With optB88-vdW//r2SCAN+rVV10, we obtain for the reaction OctSH → C8H17S* + H* (by S-H scission, opening one of the surface's Si-O bonds; OctSH = 1-octanethiol) on methylated amorphous SiO2 (a model of SiOCH), with 2.8 Si-CH3 and 1.4 OH per nm² (2.90 nm² cell) (remark: r2SCAN+rVV10 missed its lab check on barriers; one patch of a glass that a learned potential made; the slab may have a lower form) a surface reaction barrier starting from the adsorbed state of 1.49 eV and an apparent barrier (transition state vs. separated reactants) of 0.35 eV.

Calculations on the reaction Si-H* + Si2Cl6 → Si-Cl* + SiH(SiCl3)Cl2 on Si(100)-(2×1) with H-Si-Si-H surface dimers (one H per dimer atom) (lateral cell area: 1.18 nm²) with ωB97M-V//r2SCAN+rVV10 (remark: r2SCAN+rVV10 missed its lab check on barriers) yield a surface reaction barrier starting from the adsorbed state of 1.70 eV and an apparent barrier (transition state vs. separated reactants) of 1.05 eV.